Computed values

compound, symmetry, system, method, remark, result
Ta2N, "P-31m, no. 162", Rh hopping between interstitial positions, DFT (r2SCAN), -, "net atomic charge of Rh from Bader analysis, lowest-energy state -1.24 e; magnetic moment of Rh in the lowest-energy state 0 Bohr magnetons; relaxation volume Ω_rel of the lowest-energy state 16.2 Å3; closest Rh-Ta contact in the lowest-energy structure 2.41 angstrom; closest Rh-N contact in the lowest-energy structure 2.60 angstrom"
clean Rh(111), -, "surface Rh atom (bonded to 9 Rh, and to I and Ti of the adsorbate; 0.1 Å above the adsorbate-free surface's top heavy atom; one of 3 alike) beside reacted TiI4 (split into I3Ti (on Rh) and I (on Rh)), θ = 1.01 nm⁻²", r²SCAN on r²SCAN+rVV10 geometries, other products may be lower, Bader effective charge of rhodium in the ground state -0.05 e; Bader charge of Rh with the core hole (hole charge included) -0.15 e; range (max − min) of Rh 3d5/2 shifts over like atoms in the initial-state approximation 0.16 eV
TaN, P-6m2, Rh on Ta's site, DFT (r2SCAN), -, partial charge on rhodium from Bader analysis 0.03 e; atomic magnetic moment of rhodium 0 Bohr magnetons; Ω_rel 0.4 Å3; nearest Rh–N separation 2.16 angstrom; nearest Rh–Ta separation 2.58 angstrom
Ta, "P42/mnm, no. 136", interstitial Rh, DFT (r2SCAN), -, partial charge on rhodium from Bader analysis -1.75 e; atomic magnetic moment of rhodium 0 Bohr magnetons; Ω_rel 18.3 Å3; nearest Rh–Ta separation 2.33 angstrom